Simulation summary

bare W(110), reaction [C2H3O2]* + Hf(NMe2)4 → NMe2* + [C2H3O2]Hf(NMe2)3* (Hf(NMe2)4 = tetrakis(dimethylamido)hafnium) at a full inhibitor layer of acetic acid (bound by AcOH → C2H3O2* + ½ H2; 7.4 per nm²), 1.48 nm² cell, gas at 10 Pa by transition-state theory on r2SCAN+rVV10 (remark: not checked against measurements; from a constrained structure, not a true saddle; with estimated vibrations) => log10 of the prefactor of the reaction from the adsorbed state in s⁻¹ at 250 °C 8.5, log10 k_fwd (k_fwd in s⁻¹, adsorbed reactant) at 250 °C -64.1
model native oxide of Cu: Cu2O(100), bridging OH coverage 5.6 per nm², reaction O-H* + HfCl4 → O-HfCl3* + HCl at a full inhibitor layer of aniline (bound by aniline + OH* → C6H6N* + H2O; 4.2 per nm²), lateral cell area 1.43 nm², under 10 Pa of gas by transition-state theory on r2SCAN+rVV10 (remark: not checked against measurements; with estimated vibrations) => log10 of the prefactor of the reaction from the adsorbed state in s⁻¹ at 250 °C 12.5, log10 k_fwd (k_fwd in s⁻¹, adsorbed reactant) at 250 °C -4.3
bare Cu(111) surface, reaction Ru(EtCp)(dmpd) → Ru(dmpd)* + EtCp* (Ru(EtCp)(dmpd) = (2,4-dimethylpentadienyl)(ethylcyclopentadienyl)ruthenium), lateral cell area 0.88 nm², under 10 Pa of gas by transition-state theory on r2SCAN+rVV10 (remark: this method missed its lab check on sticking probabilities; crowded by its periodic images; the saddle covers only part of the step; with estimated vibrations) => log10 of the prefactor of the reaction from the adsorbed state in s⁻¹ at 250 °C 12.1, log10 k_fwd (k_fwd in s⁻¹, adsorbed reactant) at 250 °C 1.3
bare Ru(0001) surface, reaction HfCp(NMe2)3 → Hf(C5H5)(NMe2)2* + NMe2* (HfCp(NMe2)3 = (cyclopentadienyl)tris(dimethylamido)hafnium), lateral cell area 1.01 nm², under 10 Pa of gas by transition-state theory on r2SCAN+rVV10 (remark: this method missed its lab check on sticking probabilities; crowded by its periodic images; with estimated vibrations) => log10 of the prefactor of the reaction from the adsorbed state in s⁻¹ at 250 °C 13.1, log10 k_fwd (k_fwd in s⁻¹, adsorbed reactant) at 250 °C 4.2
amorphous SiO2 film surface with an areal OH density of 4.1/nm², reaction O-[C3H9Si]* + AlEt3 → O-AlEt2* + [C3H9Si]Et (AlEt3 = triethylaluminium) at a full inhibitor layer of (dimethylamino)trimethylsilane (bound by SiMe3(NMe2) + H* → SiC3H9* + C2H7N; 2.8 per nm²), less one molecule per cell,, lateral cell area 1.45 nm², under 10 Pa of gas by transition-state theory on r2SCAN+rVV10 (remark: not checked against measurements; one patch of a glass that a learned potential made; the slab has a lower form; with estimated vibrations) => log10 of the prefactor of the reaction from the adsorbed state in s⁻¹ at 250 °C 13.0, log10 k_fwd (k_fwd in s⁻¹, adsorbed reactant) at 250 °C -9.1
bare C54-TiSi2(001), reaction [C6H6N]* + Ru(tmm)(CO)3 → [C6H6N]Ru(tmm)(CO)2* + CO (Ru(tmm)(CO)3 = tricarbonyl(trimethylenemethane)ruthenium) at a full inhibitor layer of aniline (bound by aniline → C6H6N* + H*; 4.5 per nm²), less one molecule per cell,, 1.57 nm² cell, gas at 10 Pa by transition-state theory on r2SCAN+rVV10 (remark: not checked against measurements; from a constrained structure, not a true saddle; the slab has a lower form; with estimated vibrations) => log10 of the prefactor of the reaction from the adsorbed state in s⁻¹ at 250 °C 11.4, log10 k_fwd (k_fwd in s⁻¹, adsorbed reactant) at 250 °C -19.3
amorphous Si3N4 with 4.3 NH2 and 4.3 NH per 100 Å² of surface, reaction N-H* + Hf(NEtMe)4 → N-Hf(NEtMe)3* + HNEtMe (Hf(NEtMe)4 = tetrakis(ethylmethylamido)hafnium) at a full inhibitor layer of acetylacetone (enol) (bound by Hacac + NH2* → C5H7O2* + NH3; 3.4 per nm²), lateral cell area 1.16 nm², under 10 Pa of gas by transition-state theory on r2SCAN+rVV10 (remark: not checked against measurements; from a constrained structure, not a true saddle; its edge-sharing tetrahedra may be unusually reactive; one patch of a glass that a learned potential made; the slab has a lower form; with estimated vibrations) => log10 of the prefactor of the reaction from the adsorbed state in s⁻¹ at 250 °C 13.1, log10 k_fwd (k_fwd in s⁻¹, adsorbed reactant) at 250 °C -60.5
amorphous HfO2 film surface with an areal OH density of 6.7/nm², reaction ZrCp(NMe2)3 → Zr(C5H5)(NMe2)2* + NMe2* (ZrCp(NMe2)3 = (cyclopentadienyl)tris(dimethylamido)zirconium), lateral cell area 1.19 nm², under 10 Pa of gas by transition-state theory on r2SCAN+rVV10 (remark: this method missed its lab check on sticking probabilities; a lower path may exist; includes a rearrangement of the surface; one patch of a glass that a learned potential made; the saddle may be that of another motion; with estimated vibrations) => log10 of the prefactor of the reaction from the adsorbed state in s⁻¹ at 250 °C 13.1, log10 k_fwd (k_fwd in s⁻¹, adsorbed reactant) at 250 °C -1.5
clean (100)-oriented TiN surface, reaction Ru(EtCp)(dmpd) → Ru(EtCp)* + dmpd* (Ru(EtCp)(dmpd) = (2,4-dimethylpentadienyl)(ethylcyclopentadienyl)ruthenium) at a full inhibitor layer of pyridine (bound by pyridine → C5H4N* + ½ H2; 4.5 per nm²), less one molecule per cell,, lateral cell area 1.78 nm², under 10 Pa of gas by transition-state theory on r2SCAN+rVV10 (remark: not checked against measurements; a structure isn't fully relaxed; from a constrained structure, not a true saddle; its electronic state is in doubt; with estimated vibrations) => log10 of the prefactor of the reaction from the adsorbed state in s⁻¹ at 250 °C 13.6, log10 k_fwd (k_fwd in s⁻¹, adsorbed reactant) at 250 °C -55.5
(110) face of silicon in which every outermost atom carries one hydrogen atom, reaction B2H6 → B2H5* + H* (opening one of the surface's Si-Si bonds), lateral cell area 1.25 nm², under 10 Pa of gas by transition-state theory on r2SCAN+rVV10 (remark: this method missed its lab check on sticking probabilities; with estimated vibrations) => log10 of the prefactor of the reaction from the adsorbed state in s⁻¹ at 250 °C 11.6, log10 k_fwd (k_fwd in s⁻¹, adsorbed reactant) at 250 °C -14.5
amorphous Al2O3 film surface with an areal OH density of 7.2/nm², reaction O-[C3H9Si]* + GaCl3 → O-GaCl2* + [C3H9Si]Cl at a full inhibitor layer of (dimethylamino)trimethylsilane (bound by SiMe3(NMe2) + H* → SiC3H9* + C2H7N; 2.7 per nm²), lateral cell area 1.11 nm², under 10 Pa of gas by transition-state theory on r2SCAN+rVV10 (remark: not checked against measurements; one patch of a glass that a learned potential made; the slab has a lower form; with estimated vibrations) => log10 of the prefactor of the reaction from the adsorbed state in s⁻¹ at 250 °C 13.1, log10 k_fwd (k_fwd in s⁻¹, adsorbed reactant) at 250 °C -2.5
bare Co(0001), reaction [C5H14NSi]* + CoCp2 → C5H5* + [C5H14NSi]Co(C5H5)* (CoCp2 = bis(cyclopentadienyl)cobalt) at a full inhibitor layer of (dimethylamino)trimethylsilane (bound by SiMe3(NMe2) → SiC5H14N* + ½ H2; 2.0 per nm²), less one molecule per cell,, 1.47 nm² cell, gas at 10 Pa by transition-state theory on r2SCAN+rVV10 (remark: not checked against measurements; from a constrained structure, not a true saddle; with estimated vibrations) => log10 of the prefactor of the reaction from the adsorbed state in s⁻¹ at 250 °C 11.2, log10 k_fwd (k_fwd in s⁻¹, adsorbed reactant) at 250 °C -11.4